DFT results

| formula | space group | case | method | remark | result |
|---|---|---|---|---|---|
| amorphous phase of In-Ga-Zn-O with 1:2:1 cation stoichiometry | - | H atom (no metal; nearest O at 2.10 and 2.52 Å) with the most spin in its sphere at interstitial H (charge 0; as unbonded H; nearest metals Zn at 2.3 Å, Ga at 2.5 Å, Zn at 2.7 Å, Ga at 2.7 Å and In at 2.7 Å) | HSE06 on r²SCAN geometries | a learned potential made the glass; this form is never the stable one in HSE06 | net s spin on the atom (in its PAW sphere) 0.334 electrons |
| reaction Al(N(CH3)2)(EtCp)* → Al(N(CH3)2)* + (EtCp)* on Al/Ir-terminated IrAl(110) | - | - | rev-vdW-DF2 | this method puts whole depositions too far uphill | reaction energy (each species adsorbed separately) -0.07 eV |
| a-SiO2 with a surface OH coverage of 4.1 per nm² | - | reaction [C6H4N3]* + MoO2Cl2 → Cl* + [C6H4N3]MoO2Cl at a full inhibitor layer of benzotriazole (bound by benzotriazole + OH* → C6H4N3* + H2O; 2.1 per nm²), 1.45 nm² surface unit cell, gas-phase pressure of 10 Pa | transition-state theory on rev-vdW-DF2//r²SCAN+rVV10 | not checked against measurements; an unconfirmed saddle; one patch of a glass that a learned potential made; the slab has a lower form; with estimated vibrations | log10 of the net rate per site in s⁻¹, ignoring competing reactions (250 °C) -4.9; log10 of the net rate per site in s⁻¹, ignoring competing reactions (400 °C) -3.9; log10 of the net rate per site in s⁻¹, ignoring competing reactions (550 °C) -3.2 |
| Ge(111), with one Cl on each top Ge atom | - | etch step (*Ge)3GeCl + H2O(g) → (*Ge)2GeCl(OH) + *GeH (H2O breaking the Ge-Ge back bond), 1.25 nm² cell | r²SCAN+rVV10 | its k-points omit Γ, so the gap may be too wide | highest occupied level of the slab (before the step, relative to vacuum) -6.28 eV; lowest unoccupied level of the slab (before the step, relative to vacuum) -4.91 eV |
| Ni(CH2CHCH2)/δ-Ni2Si(100) (Ni-terminated, axes b < a < c) | - | - | optB88-vdW//rev-vdW-DF2 | the same calculation in rev-vdW-DF2 missed its lab check | formation energy (against Ni(s), CH4(g) and H2(g)) 2.06 eV |
| Hf0.5Zr0.5O2 with the antipolar Pbca structure | - | epitaxial constraint: polar phase (111), biaxial strain -3%, orientation of lowest energy for this phase, 1 SQS, Hf16Zr16O64 | r²SCAN+rVV10 | - | effective coordination number of Hf 6.8; mean bond length of Hf 2.114 Å; effective coordination number of Zr 6.8; mean bond length of Zr 2.125 Å; effective coordination number of O 3.4; mean bond length of O 2.117 Å |
| hexagonal AlCTi2 | P6_3/mmc, #194 | Cu_C | RPBE on r²SCAN geometries | not checked against measurements | solution energy (against bulk Cu and diamond) 5.53 eV |
| the gas-phase protolysis CoCp(CO)2 + CH3OH → Co(CH3O)(CO)2 + CpH | - | - | ωB97X-D3(BJ) | - | reaction entropy at 298 K and 1 bar 60.1 J/(mol K); zero-point contribution to the reaction enthalpy -12.0 kJ/mol |